Computed values

Calculations on orthorhombic NbCaSr2Sb3O (Pnma, orthorhombic) with r2SCAN yield a density of 4.55 g/cm³, an energy above competing phases of 75 meV/atom and a cohesive energy of 4.23 eV/atom.
With r2SCAN, we obtain for orthorhombic Cu5K2Te5 (Cmcm, orthorhombic) a volume of 25.9 Å³ per atom.
With r2SCAN+rVV10, we obtain for orthorhombic AgGe2SbTe4 (Cmmm, orthorhombic) a mean absorption of a small sphere in water from 400 to 700 nm of 5.9 μm² per μm³.
Calculations on orthorhombic TaSm3O7 (Amm2, orthorhombic) with PBEsol (remark: 4f levels left out) yield a computed least direct gap of 3.59 eV.
With r2SCAN, we obtain for VO2F (P21) a formation energy of -2.63 eV per atom.
Calculations on beta-PtTi with r2SCAN, from the optical spectrum yield a plasma energy of the free electrons of 6.28 eV.
With r2SCAN+rVV10, we obtain for Li2ZnSiTe4 (I-42m) a formation energy of -0.58 eV per atom.
With r2SCAN, we obtain for tetragonal NiCaSiN (P4/nmm, tetragonal) a formation energy of -1.01 eV per atom.
With r2SCAN, we obtain for VMnFeNi (F-43m) a volume of 12.3 Å³ per atom.
With r2SCAN, we obtain for orthorhombic Cu3BaTeS2 (Ama2, orthorhombic) a density of 5.62 g/cm³, an energy above competing phases of 37 meV/atom, a cohesive energy of 3.92 eV/atom and a states at Fermi level of 0.45 per eV per atom.
With r2SCAN, we obtain for hexagonal ZrDyB4 (P6/mmm, hexagonal) a volume of 11.1 Å³ per atom.
With r2SCAN, we obtain for cubic Bi2Ca3Ge3O12 (Ia-3d, cubic) (temperature: 300) a lattice thermal conductivity in its best direction at 300 K by the Boltzmann equation in r2SCAN of 1.61 W/(m K), a mean lattice thermal conductivity with one isotope of each element at 300 K by the Boltzmann equation in r2SCAN of 1.62 W/(m K), a share of the heat-carrying phonons' scattering that is by four-phonon collisions at 300 K by the Boltzmann equation in r2SCAN of 7 % and a free path beyond which half of the heat is carried at 300 K by the Boltzmann equation in r2SCAN of 8.4 nm.